First-principles data

At the r²SCAN+SOC level, Bi2TeSeBr2 (No. 156) shows a valence spin splitting of 150 meV, a conduction spin splitting of 240 meV and a conduction spin splitting coefficient α of 2.2 eV Å.
At the r²SCAN+SOC level, CaZnHf2N4 (No. 63) shows a valence spin splitting of 0.00 meV, a valence spin splitting coefficient α of 0.00 eV Å, a conduction spin splitting of 0.00 meV and a conduction spin splitting coefficient α of 0.00 eV Å.
According to r²SCAN+SOC, PdGeTeS2 (No. 12) has a valence spin splitting of 0.00 meV, a valence spin splitting coefficient α of 0.00 eV Å, a conduction spin splitting of 0.00 meV and a conduction spin splitting coefficient α of 0.00 eV Å.
According to r²SCAN+SOC, TlAlSn2F8 (P-1) has a valence spin splitting of 0.00 meV, a valence spin splitting coefficient α of 0.00 eV Å, a conduction spin splitting of 0.00 meV and a conduction spin splitting coefficient α of 0.00 eV Å.
At the r²SCAN+SOC level, Ag2BeSnS4 (No. 121) shows a valence spin splitting of 0.00 meV, a conduction spin splitting of 0.00 meV and a conduction spin splitting coefficient α of 0.16 eV Å.
According to r²SCAN+SOC, CaHg2TeO6 (No. 148) has a valence spin splitting of 0.00 meV, a valence spin splitting coefficient α of 0.00 eV Å, a conduction spin splitting of 0.00 meV and a conduction spin splitting coefficient α of 0.00 eV Å.
At the r²SCAN+SOC level, MgZrSe3 (No. 11) shows a valence spin splitting of 0.00 meV, a valence spin splitting coefficient α of 0.00 eV Å, a conduction spin splitting of 0.00 meV and a conduction spin splitting coefficient α of 0.00 eV Å.
At the r²SCAN+SOC level, Cs2NaTlF6 (No. 225) shows a valence spin splitting of 0.00 meV, a valence spin splitting coefficient α of 0.00 eV Å, a conduction spin splitting of 0.00 meV and a conduction spin splitting coefficient α of 0.00 eV Å.
At the r²SCAN+SOC level, NaHf2N3 (No. 63) shows a valence spin splitting of 0.00 meV, a valence spin splitting coefficient α of 0.00 eV Å, a conduction spin splitting of 0.00 meV and a conduction spin splitting coefficient α of 0.00 eV Å.
According to r²SCAN+SOC, C12H28Br12Cu6N4Pb (R-3) has a valence spin splitting of 0.00 meV, a valence spin splitting coefficient α of 0.00 eV Å, a conduction spin splitting of 0.00 meV and a conduction spin splitting coefficient α of 0.00 eV Å.
At the r²SCAN+SOC level, Sn2(SO4)3 (No. 148) shows a valence spin splitting of 0.00 meV, a valence spin splitting coefficient α of 0.00 eV Å, a conduction spin splitting of 0.00 meV and a conduction spin splitting coefficient α of 0.00 eV Å.
According to r²SCAN+SOC, RbPb2Ta3O10 (No. 123) has a valence spin splitting of 0.00 meV, a valence spin splitting coefficient α of 0.00 eV Å, a conduction spin splitting of 0.00 meV and a conduction spin splitting coefficient α of 0.00 eV Å.
At the r²SCAN+SOC level, Sr5(BO3)3Br (C2221) shows a valence spin splitting of 0.00 meV and a conduction spin splitting of 0.00 meV.
According to r²SCAN+SOC, TlAgTe (Pnma) has a valence spin splitting of 0.00 meV, a valence spin splitting coefficient α of 0.00 eV Å, a conduction spin splitting of 0.00 meV and a conduction spin splitting coefficient α of 0.00 eV Å.
At the r²SCAN+SOC level, K4BaF6 (R-3c) shows a valence spin splitting of 0.00 meV, a valence spin splitting coefficient α of 0.00 eV Å, a conduction spin splitting of 0.00 meV and a conduction spin splitting coefficient α of 0.00 eV Å.
At the r²SCAN+SOC level, RuBi4I2 (No. 87) shows a valence spin splitting of 0.00 meV, a valence spin splitting coefficient α of 0.00 eV Å, a conduction spin splitting of 0.00 meV and a conduction spin splitting coefficient α of 0.00 eV Å.
At the r²SCAN+SOC level, C9H9N5O (No. 2) shows a valence spin splitting of 0.00 meV, a valence spin splitting coefficient α of 0.00 eV Å, a conduction spin splitting of 0.00 meV and a conduction spin splitting coefficient α of 0.00 eV Å.
According to r²SCAN+SOC, RbLi3Cd4F12 (Im-3) has a valence spin splitting of 0.00 meV, a valence spin splitting coefficient α of 0.00 eV Å, a conduction spin splitting of 0.00 meV and a conduction spin splitting coefficient α of 0.00 eV Å.
At the r²SCAN+SOC level, AgAlO2 (No. 122) shows a valence spin splitting of 32 meV and a conduction spin splitting of 0.00 meV.
At the r²SCAN+SOC level, Na2IrH7 (No. 15) shows a valence spin splitting of 0.00 meV, a valence spin splitting coefficient α of 0.00 eV Å, a conduction spin splitting of 0.00 meV and a conduction spin splitting coefficient α of 0.00 eV Å.
At the r²SCAN+SOC level, ordered Hf0.25Zr0.75O2 (No. 2) shows a valence spin splitting of 0.00 meV, a valence spin splitting coefficient α of 0.00 eV Å, a conduction spin splitting of 0.00 meV and a conduction spin splitting coefficient α of 0.00 eV Å.
According to r²SCAN+SOC, C5H13ClN2O2S (No. 11) has a valence spin splitting of 0.00 meV, a valence spin splitting coefficient α of 0.00 eV Å, a conduction spin splitting of 0.00 meV and a conduction spin splitting coefficient α of 0.00 eV Å.
According to r²SCAN+SOC, Ca6N2Te3 (No. 139) has a valence spin splitting of 0.00 meV, a valence spin splitting coefficient α of 0.00 eV Å, a conduction spin splitting of 0.00 meV and a conduction spin splitting coefficient α of 0.00 eV Å.
At the r²SCAN+SOC level, Hg3In4Cl4 (No. 38) shows a valence spin splitting of 15 meV and a conduction spin splitting of 8 meV.
According to r²SCAN+SOC, C23H14N2 (No. 4) has a valence spin splitting of 0.00 meV and a conduction spin splitting of 0.00 meV.
According to r²SCAN+SOC, C12H16Cd5Cl2N28O2 (No. 2) has a valence spin splitting of 0.00 meV, a valence spin splitting coefficient α of 0.00 eV Å, a conduction spin splitting of 0.00 meV and a conduction spin splitting coefficient α of 0.00 eV Å.
At the r²SCAN+SOC level, C13H10BrN3O2 (No. 2) shows a valence spin splitting of 0.00 meV, a valence spin splitting coefficient α of 0.00 eV Å, a conduction spin splitting of 0.00 meV and a conduction spin splitting coefficient α of 0.00 eV Å.
According to r²SCAN+SOC, Mg2InTaO6 (No. 146) has a valence spin splitting of 38 meV, a conduction spin splitting of 16 meV and a conduction spin splitting coefficient α of 0.20 eV Å.
At the r²SCAN+SOC level, AgGaCl4 (No. 112) shows a valence spin splitting of 0.00 meV, a valence spin splitting coefficient α of 0.05 eV Å and a conduction spin splitting of 0.00 meV.
According to r²SCAN+SOC, KNaSnF6 (No. 33) has a valence spin splitting of 0.00 meV and a conduction spin splitting of 0.00 meV.
At the r²SCAN+SOC level, TlCd(NO2)3 (No. 146) shows a valence spin splitting of 0.00 meV, a conduction spin splitting of 170 meV and a conduction spin splitting coefficient α of 0.49 eV Å.
According to r²SCAN+SOC, RbLi2InBr6 (R-3) has a valence spin splitting of 0.00 meV, a valence spin splitting coefficient α of 0.00 eV Å, a conduction spin splitting of 0.00 meV and a conduction spin splitting coefficient α of 0.00 eV Å.